crystal & symmetry & system & method & remark & result \\
\hline
TaRu6Al5 & Cmmm & - & GGA-PBEsol & - & density of states within about 0.4 eV of the Fermi level 0.622 states/eV per atom \\
Ga$_{6}$Al$_{2}$NP$_{7}$ & Pm & neutral interstitial hydrogen, 32-atom cell, from the pure elements & r2SCAN+D4 & doubtful: it includes the strain energy of another functional's geometry & defect formation energy 0.09 eV \\
PtAu3 & P-6m2 & (11-20) surface, 4.2 Å film & HSE & doubtful: it includes the strain energy of another functional's geometry & surface energy 1.28 J/m² \\
VPd$_{2}$NiGe$_{2}$(100) & P2$_{1}$/m & 18.6 Å film & GGA-PBEsol & - & work function 4.66 eV \\
Ti2Nb & I4/mmm & (001) surface, 4.4 Å film & mTASK & - & work function 2.44 eV \\
Sc$_{2}$TiO$_{5}$ & Cmcm & - & SevenNet-0 (machine-learned potential) & - & volume 12.8 Å³ per atom \\
Mo2V2STe7 & P3m1 & - & r2SCAN+rVV10 & - & density of states within about 0.4 eV of the Fermi level 0.344 states/eV per atom; spin polarisation near the Fermi level 26.40 %; largest spin moment on one atom 1.359 μB \\
MgTi5 & P-6m2 & (11-20) surface, 7.3 Å film & DFT-LDA & - & work function 3.33 eV \\
Pd$_{15}$AuIn$_{4}$ & P4/mmm & neutral indium on the palladium site (site 1 of 6), 40-atom cell, from the pure elements & PET-OMat-S (machine-learned potential) & - & defect formation energy -1.50 eV \\
TiNiAl$_{2}$(001) & Cmcm & 9.4 Å film & HSE & doubtful: it includes the strain energy of another functional's geometry & surface energy 2.39 J/m² \\
Mg$_{2}$IrAl$_{3}$ & P6$_{3}$/mmc & neutral aluminum on the magnesium site, 36-atom cell & OFR2 & - & density of states within about 0.4 eV of the Fermi level 0.385 states/eV per atom \\
LuTaO4 & C2/m & - & r²SCAN & - & energy of formation -3.46 eV per atom \\
Cs$_{2}$Pb$_{2}$STe$_{2}$(010) & C2/m & 13.1 Å film & r²SCAN & - & electron affinity 2.15 eV \\
SrLaCuTe$_{3}$ & P$\bar{1}$ & neutral strontium vacancy, 36-atom cell & r²SCAN & - & mean outward shift of the defect site's first shell of neighbours 0.007 Å; largest shift of a host atom 0.133 Å \\
Pd2AuAg2In2 & C2/m & - & MACE-MPA-0 (machine-learned potential) & without LO-TO splitting & top optical phonon 148 cm⁻¹ \\
HfWPd2Si2 & Pmn21 & - & optB86b-vdW & doubtful: it includes the strain energy of another functional's geometry & energy of formation -0.57 eV per atom \\
BaPdTe & - & (110) film, about 11 Å thick (on the ordered crystal's own axes), with Sr for the outermost Ba & HSE & - & ionization potential 4.01 eV \\
Sr2Sn3O8 & C2/m & (110) surface, 11.1 Å film & HISS & - & ionization potential 7.11 eV \\
Zn2GeSiN4 & I-42m & neutral Si vacancy, 40-atom cell, from the pure elements & PBEsol+D3(BJ) & doubtful: it includes the strain energy of another functional's geometry & defect formation energy 11.60 eV \\
WMo$_{8}$Pt$_{3}$ & P2/m & - & r²SCAN & - & density of states within about 0.4 eV of the Fermi level 0.798 states/eV per atom \\
Cd$_{2}$Zn$_{4}$STe$_{2}$Se$_{3}$ & Cm & - & PET-OMat-S (machine-learned potential) & - & bulk modulus 48 GPa \\
HfTaCN(11$\bar{2}$0) & P3m1 & 9.3 Å film & r2SCAN+D3(BJ) & - & work function 3.92 eV \\
NbCu$_{2}$ & P6$_{3}$/mmc & neutral copper on the niobium site, 36-atom cell & OFR2 & - & density of states within about 0.4 eV of the Fermi level 1.015 states/eV per atom \\
LiNi$_{2}$IO$_{6}$ & R3 & neutral iodine vacancy, 40-atom cell & PBEsol+SOC & - & largest spin moment on one atom 1.373 μB; largest orbital moment on one atom, in size 0.103 μB \\